Computed values

- 4H-silicon carbide (space group No. 186), holes in the valence band: PBEsol on HSE06 bands + spin-orbit coupling a-axis conductivity mass at 300 K 1.2 m_0, conductivity effective mass along the c axis at 300 K 1.4 m_0
- Ca₂GaGeP (space group No. 11), conduction-band electrons: r2SCAN + spin-orbit coupling (remark: The undoped crystal's own electrons and holes change the coefficient by 10 μV/K or more up to 10¹⁹ per cm³ at 300 K, up to 10²⁰ at 600 K and up to 10²⁰ at 900 K, and the second set's often at heavier doping and lower temperature too. Those values, of which some even have their sign reversed, hang on the gap, and on giving electrons and holes the same relaxation time. r2SCAN usually makes a gap too narrow. HSE06 gives these bands a gap of 0.34 eV) maximum power factor divided by relaxation time at 300 K 17 ×10¹⁰ W/(m K² s), maximum power factor divided by relaxation time at 600 K 35 ×10¹⁰ W/(m K² s), maximum power factor divided by relaxation time at 900 K 43 ×10¹⁰ W/(m K² s)
- Ba₂Bi₃ (space group No. 71): PBEsol + spin-orbit coupling median phonon energy weighted by contribution to the resistivity at 77 K 6.4 meV
- MnNaP (space group No. 129), at a temperature of 600 K: DFT (r2SCAN) Λ_median of heat-carrying phonons 14 nm, median heat-carrier speed 2.9 km s⁻¹, thermal-conductivity-weighted median phonon lifetime 4.2 ps
- N₃WY (space group No. 11), at a temperature of 300 K: DFT (r2SCAN) frequency at 50% cumulative lattice thermal conductivity 60 cm-1, frequency at 90% cumulative lattice thermal conductivity 170 cm-1
- MnP-type ZrTe (space group Pnma), at 300 K: DFT (r2SCAN) (remark: metallic, and in good metals electrons carry most of the heat; the lattice part leaves out scattering by electrons, so may be too high) κel at 300 K from the Wiedemann–Franz relation 9.1 W m⁻¹ K⁻¹, a-axis phonon thermal conductivity κph 8.3 W m⁻¹ K⁻¹, b-axis lattice thermal conductivity 7.1 W m⁻¹ K⁻¹, κL along c 5.8 W m⁻¹ K⁻¹
- half-Heusler HfNiSi, at a temperature of 600 K: DFT (r2SCAN) Λ_median of heat-carrying phonons 200 nm, median heat-carrier speed 3.1 km s⁻¹, thermal-conductivity-weighted median phonon lifetime 61 ps
- Rb2PdSe2 (space group Immm): r2SCAN and r2SCAN+rVV10 ε(0) 9
- In₂O₅V (space group No. 33): r2SCAN+U rms atomic displacement of indium per Cartesian direction at 0 K 0.034 Å, rms atomic displacement of vanadium per Cartesian direction at 0 K 0.037 Å, rms atomic displacement of oxygen per Cartesian direction at 0 K 0.055 Å
- La₂O₄ (space group No. 12): DFT (r2SCAN) percent change in lattice parameter a per 1% change in volume 0.31, per cent change in b-axis length for a unit-cell volume change of 1 per cent 0.27, percent expansion of the c axis for 1% volume expansion 0.44
- beta-Li2TiO3 (space group C2/c): DFT (r2SCAN) minimum Ti–O interatomic distance 1.95 Å, minimum Li–O interatomic distance 2.03 Å
- NaCl-type samarium bismuthide, conduction-band electrons: hybrid DFT (HSE06) Seebeck coefficient (1e+18 cm⁻³ doping, 900 K) -12 μV K⁻¹, Seebeck coefficient (1e+19 cm⁻³ doping, 900 K) -12 μV K⁻¹, Seebeck coefficient (1e+20 cm⁻³ doping, 900 K) -13 μV K⁻¹, Seebeck coefficient (1e+21 cm⁻³ doping, 900 K) -24 μV K⁻¹